- GaAl3P4 (space group P-43m), Cr on Ga's site, an ordered alloy: r²SCAN with HSE06 band edges (remark: this method missed its lab check on levels) ZPL energy for hole capture by the -1 charge state 1.52 eV, Franck-Condon shift dFC for capture of a hole by a center of charge -1 0.19 eV, avg. phonon energy (h⁺ capture at q = -1) 38 meV, lower bound on the HR factor for hole capture at charge -1 5.0, classical barrier ΔEb for non-radiative hole capture in the -1 charge state 2.30 eV, PL FWHM (300 K, hole capture, initial charge -1) 0.25 eV
- SiMe3(NHSiMe3) adsorbed on α-cristobalite SiO2(101) with 4.9 F per nm², undissociated, 0.61 molecules/nm²: r²SCAN+rVV10 (remark: not checked against measurements) Ead (negative values indicate attraction to the surface) -0.60 eV
- the reaction Rh(MeCp)(chd)* → Rh(chd)* + (MeCp)* on Rh(111) precovered with 7.6 CO per nm², 1.57 nm² cell, chd: 1,3-cyclohexadiene: RPBE//rev-vdW-DF2 (remark: the saddle is mainly another motion than the bond's breaking; the reactant is unbound in this method, so this means little) Ea from the adsorbed reactant 0.51 eV
- Si0.5Ge0.5(100)-(2×1), with one H on each dimer atom, band of the antisymmetric C-H stretch of CH3 bonded to N (the higher in wavenumber of 2 such; 3 modes per cell) at the reacting site after the step Si-H* + Hf(NMe2)4 → Si-Hf(NMe2)3* + HNMe2, 1.2 nm² cell: GGA-PBEsol (remark: not checked against measurements; one random arrangement of the alloy; the product may have lower forms) IR intensity per cell from the dynamic dipole normal to the surface 2.8 km/mol
- MoN (molybdenum mononitride) (space group Pnma, No. 62), Ta diffusion via vacancies, Mo-site substitution plus Mo vacancy, b < c < a cell convention: optB86b-vdW on r²SCAN geometries (remark: not checked against measurements; the perfect host can distort, which makes this less sure; a lower path may be missing; activation energies built on it missed their lab check) migration energy along [100] 3.15 eV, upper limit on the migration energy for diffusion in all three dimensions 3.22 eV, peak energy of the highest impurity–vacancy exchange step, measured from the most strongly bound impurity–vacancy pair 2.68 eV
- zincblende boron nitride, Be-for-B substitution next to a Mg-for-B substitution, lowest-energy configuration for each charge state: r²SCAN (remark: not checked against measurements) minimum principal component of the elastic dipole tensor for q = 0 (positive = expansive) 24.5 eV, intermediate eigenvalue of the elastic dipole tensor in charge state 0 (positive for lattice expansion) 30.3 eV, maximum eigenvalue of the elastic dipole tensor Pij for q = 0 (positive = expansive) 35.5 eV
- CsCl-type RuAl Σ3 (111)[1-10] symmetric tilt boundary with Ni replacing Al, 6.49 at/nm² of solute: r²SCAN (remark: the functionals differ on the solute's moment) magnetic moment at the Ni solute site 0.24 μ_B
- InN(0001)-(2×2) with N_ad atoms on an otherwise H-covered surface, reaction SiH3* + H* → SiH4(g) (recombinative desorption) at an adatom and the nearest rest atom (N-SiH3 and In-H), 1.30 nm² slab cell: HSE06-D3(BJ)//r²SCAN+rVV10 (remark: r2SCAN+rVV10 missed its lab check on barriers; the reference surface relaxed to a lower form) E_act 2.95 eV, Ea,rev (from adsorbed products) -0.01 eV
- zincblende zinc selenide (space group F-43m, No. 216), H interstitial, charge -1, atom: Se with 4 Zn at 2.42 to 2.90 Å, 4.7 Å from the defect: r²SCAN net Bader charge on Se in the ground state -0.80 e, Δq_Bader(Se) relative to the pristine bulk 0.00 e
- Mg/Sn co-substituted wurtzite GaN with cation-site fractions of 8.33% Mg and 8.33% Sn, stress-free, single Ga40Mg4Sn4N48 special quasirandom structure, collective polarization reversal through the hexagonal-BN-like intermediate: r²SCAN+rVV10 (remark: not checked against measurements) polarisation switching barrier 400.8 meV per formula unit, E_reversed − E_initial (dopants fixed in place) 1.5 meV per formula unit, switched charge density along c divided by two (Ps) 129.7 μC/cm²
- β-Si3N4(0001) with NH2 at 6.0 × 10¹⁴ cm⁻² and NH at 6.0 × 10¹⁴ cm⁻², reaction N-Zr(C5H5)(NMe2)2* + N2H4 → N-Zr(C5H5)(NMe2)(NHNH2)* + HNMe2 (co-reactant's ligand exchange; following N-H* + ZrCp(NMe2)3 → N-Zr(C5H5)(NMe2)2* + HNMe2; the grafted Zr is bonded to one NH of the surface), periodic cell with a 1.50 nm² cross section: r²SCAN+rVV10 energy of the slab's highest occupied state with respect to vacuum prior to reaction -4.34 eV, lowest unoccupied eigenvalue of the slab prior to the step (E_vac = 0) -0.77 eV, Δμ⊥ per cell (TS minus unreacted surface, positive toward vacuum) 0.18 e Å, transition-state Hirshfeld charge of the reacting zirconium atom 0.94 e
- hydroxylated (0001) surface of α-Al2O3 at a bridging OH coverage of 15.3 nm⁻², band of the antisymmetric Si-O stretch of O bonded to two Al and Si (mixed with the rock of CH3 bonded to Si; one mode per cell) at the reacting site after the step O-H* + O-SiMe2(NMe2)* → (O)2SiMe2* + HNMe2 (earlier: SiMe2(NMe2)2 binds at O-H and loses NMe2 as HNMe2), lateral cell size 1.4 nm²: rev-vdW-DF2 (remark: the product may have lower forms) mean internuclear distance r of the bonds taking part in the stretch 1.679 angstrom
- reaction Ir(C2H4)2(Cp)* → Ir(C2H4)2* + (Cp)* on Ir(211) precovered with 5.5 H per nm², simulation cell of 1.82 nm² in the surface plane: optB88-vdW//rev-vdW-DF2 (remark: the same calculation in rev-vdW-DF2 missed its lab check on clean surfaces' barriers; the barrier may be far too high, as the path may not begin at the reactant's lowest pose; the clean surface was searched harder than the layer) transition-state destabilisation relative to the clean surface, both energies referenced to the gas (positive = less stable) 3.14 eV
- O-substituted InN (P63mc, N-site dopant fraction 2.78%, dopant density 8.9×10²⁰ cm⁻³), neutral dopants in a periodic supercell, undoped r2SCAN lattice parameters, without SOC: r²SCAN (remark: the same calculation in HSE06 missed its lab check) absorption-edge blueshift for the pristine host with as many added electrons and a uniform compensating background 1.728 eV, electron optical effective mass (undoped host, same electron concentration, jellium background) 0.427 mₑ, bare free-carrier plasmon energy of the impurity-free host with the same number of added electrons in jellium 1.70 eV
- anatase titanium dioxide, F-for-O substitution next to an Y-for-Ti substitution, charge +1, spin 1/2, about C2v symmetry, nucleus: Ti with 6 O at 1.82 to 2.14 Å, 2.14 Å from the atom with the most spin, mean of 2 alike: HSE (remark: a lower, rearranged state exists) A_iso(⁴⁷Ti) 2.77 MHz, axial component of the ⁴⁷Ti hyperfine tensor, (A∥ − a_iso)/2 -0.15 MHz, ⁴⁷Ti quadrupolar coupling constant 29.0 MHz, asymmetry of the EFG tensor 0.52, Voronoi spin population of the atom -0.019 electrons, local s-channel spin population (PAW-sphere projection) -0.001 electrons
- ZnTe (space group F-43m), N on Te's site next to a vacancy of Te, charge +1, Cs symmetry, local vibrational mode: the 5th highest of 6 found about its light atoms, mostly of atoms other than the defect's N, in a phonon gap: r²SCAN (remark: the structure may be metastable in r2SCAN; further local modes may be missing) kinetic energy distribution (KED) fraction for the N atom in the defect 0.03